First-principles data

r2SCAN+SOC run on LaO3 (Cmcm, no. 63), (001) facet, 8.3 Å thin film finished: E_vac − E_CBM = 3.63 eV